BFHf in P3̄m1, #164
functional: r2SCAN+rVV10, for the best-conducting or the mean polarisation
energy of the lowest plasmon for the best-conducting or the mean polarisation: 16.45 eV

BiLiSn in F4̄3m, #216, wavelength: 250, thickness: 10
functional: r2SCAN, for the best-conducting or the mean polarisation
energy of the lowest plasmon for the best-conducting or the mean polarisation: 4.66 eV

MgHgIn in P4mm
functional: r2SCAN, for the best-conducting or the mean polarisation
energy of the lowest plasmon for the best-conducting or the mean polarisation: 10.24 eV

NaO₅Ta₂ in Cmmm, #65
functional: r2SCAN+rVV10, for the best-conducting or the mean polarisation
energy of the lowest plasmon for the best-conducting or the mean polarisation: 2.34 eV

CdPtSb in F4̄3m, #216
functional: r2SCAN, for the best-conducting or the mean polarisation
energy of the lowest plasmon for the best-conducting or the mean polarisation: 12.42 eV

TlTe in Pm-3m
functional: r2SCAN+rVV10, for the best-conducting or the mean polarisation
energy of the lowest plasmon for the best-conducting or the mean polarisation: 2.30 eV

α-Ni₂P₂Th
functional: r2SCAN, for the best-conducting or the mean polarisation
remark: above a zero of ε1 at 0.78 eV that is too damped to count
energy of the lowest plasmon for the best-conducting or the mean polarisation: 17.44 eV

As₈La₄Zn₃ in P4̄2m, #111, wavelength: 633, thickness: 10
functional: r2SCAN+rVV10, for the best-conducting or the mean polarisation
energy of the lowest plasmon for the best-conducting or the mean polarisation: 14.83 eV